Calculated properties

formula	symmetry	system	method	remark	result
Li₃As	P6₃/mmc, No. 194	-	WC	-	GH 33.48 GPa; polycrystalline Young's modulus (Hill) 77.63 GPa; stiffness matrix element C11 98.16 GPa; stiffness matrix element C12 19.74 GPa; stiffness matrix element C13 3.89 GPa
TiHfPb₂O₆	P4/mmm, No. 123	on the lattice of Pb2HfZrO6	DFT (PBEsol)	-	calculated band gap 1.5 eV
CuRhAl2	P4/mmm	-	PET-OMat-S (machine-learned potential)	-	stiffness matrix element C44 100.7 GPa; Poisson's ratio (Voigt–Reuss–Hill average) 0.350; speed of sound (longitudinal, polycrystalline) 5.638 km/s; transverse wave speed cT in a polycrystalline solid 2.705 km/s; ΘD (elastic) 381.0 K
Ni₆PtMn	P4/mmm, No. 123	-	vdW-DF-C09	-	magnetic moment per atom 0.8 μ_B/atom
Cs3CuF5	P4/mbm	+3% uniaxial strain along [110]	DFT (r2SCAN)	-	mean strain normal to the load axis -0.698 %
VTi₂C₃	I4/mmm, No. 139	-	DFT (PBE)	-	heat of formation -0.8 eV per atom
In6N5P	P3m1	+0.8% biaxial strain in the (0001) plane	DFT (PBEsol)	-	volume per atom 17 Å³/atom
NbTaV₂O₈	Immm, No. 71	spins ferromagnetic	LDA+U	-	magnetic moment per atom 0.3 μ_B/atom
Ti₂ZrBa₃O₉	Cmm2, No. 35	at 7.5 GPa	PET-OMat-S (machine-learned potential)	-	volume per atom 13 Å³/atom
ScInAl2As4	P3m1	-1.5% biaxial strain in the (0001) plane	DFT-LDA	-	cell parameter a 4.041 Å; cell length c 27.57 Å; theoretical density 4.373 g/cm3; mean nearest-neighbour distance 2.491 Å; minimum distance from As to its nearest neighbors 2.434 Å; distance from arsenic to the furthest atom in its first coordination sphere 2.633 Å
TiSnS4	P2/m	-	PBE+D3(BJ)	-	heat of formation -0.9 eV per atom
LiCsTe₂	P6₃/mmc, No. 194	-	MACE-MPA-0 (machine-learned potential)	without LO-TO splitting	highest optical phonon frequency at Γ 203 1/cm